DFT results

formula	space group	system	functional	remark	result
reaction Ti(N(CH3)2)2Cl2* → Ti(CH3NCH2)(N(CH3)2)Cl2* + H* on Al-terminated Al3Ti(110) precovered with 8.6 Cl per nm²	-	1.4 nm² surface supercell	harmonic transition-state theory on RPBE//rev-vdW-DF2	the surface itself rearranges; may include a further rebuilding of the surface; the layer is metastable; may be too fast, as any rise to the separated fragments isn't counted; the reactant is unbound in this method, so this means little	log10 of the forward rate constant in s⁻¹ at 200 °C -4.1; log10 of the forward rate constant in s⁻¹ at 300 °C -1.3; log10 of the forward rate constant in s⁻¹ at 400 °C 0.7
Be-doped InAlP₂ (P-4m2, 3.12% of Al sites substituted, 3.4×10²⁰ cm⁻³)	-	ordered alloy phase, periodic dopants in the neutral charge state, undoped r2SCAN lattice vectors, spin-orbit effects omitted	LAK on r2SCAN geometries	not checked against measurements	Fermi level penetration into the valence band (rigid bands of the pure host, same hole density) 0.142 eV; g(E_F) of the undoped host in the rigid-band model at equal hole concentration 4.5e+21 per eV per cm³
O at an interstitial site in amorphous Ga-Zn oxide (Ga:Zn = 1:1 at. ratio)	-	mean across sites	r2SCAN	a learned potential made the glass; not checked against measurements, and a related check on crystals missed	(0/2−) defect level above the top of the valence band 0.48 eV
Ge (germanium)	-	B at a substitutional site neighboring Bi at a substitutional site (B_Ge–Bi_Ge), at the measured lattice, charge 0, atom: Bi with 1 B at 2.41 Å and 3 Ge at 2.70 Å, part of the defect	r2SCAN ΔSCF	such values missed their lab check, which had only other elements; one k-point can split like atoms by about 0.3 eV; the frozen core may make Bi's shifts too large	Bi 4f BE shift referenced to the bismuth-on-germanium defect with charge +1 -0.24 eV; initial-state Bi 4f binding-energy shift with respect to the Bi_Ge defect with charge +1 -0.26 eV; final-state screening term in ΔE_B(Bi 4f) relative to Bi_Ge(q = +1) 0.02 eV
h-boron nitride	-	substitutional Be on the B site neighboring substitutional Be on the B site (Be_B–Be_B), at the measured lattice, charge +1, spin 3/2, about C1 symmetry, nucleus: N with 1 B at 1.43 Å and 2 Be at 1.58 to 1.62 Å, with the most spin	r2SCAN on HSE06 geometries	in a test radical the isotropic part was over 25% off the all-electron value	isotropic hyperfine parameter A_iso of ¹⁴N 14.6 MHz; dipolar hyperfine coupling T of ¹⁴N (A∥ = A_iso + 2T) 11.1 MHz
tetragonal BaTiO3	P4mm	interstitial K	r2SCAN with HSE06 band edges	the perfect host is probably unstable at 0 K; a lower state may be missing	maximum stable charge state, q_max 1 e; minimum stable charge q_min 0.00 e
trigonal Al₃Cu₂	P-3m1, No. 164	freestanding [0001]-oriented nanowire, 0.43 nm in diameter,, 5 atoms/cell, cell formula Al₃Cu₂	r2SCAN	-	mean change in bond length after relaxation, relative to the as-cut structure -3.4 %; maximum internuclear distance across the wire 2.3 Å
clean Au(111) single-crystal surface	-	ordered monolayer of the amine C12H27N (R-NH2 → RNH2*, R = dodecyl), 3.92 × 10¹⁴ molecules/cm², 2 per cell	optB88-vdW on rev-vdW-DF2 geometries	this kind of calculation missed its lab check; such changes were mostly too negative; noisy by about 0.05 eV; without the herringbone reconstruction	work-function modification Δϕ due to the coating -2.54 eV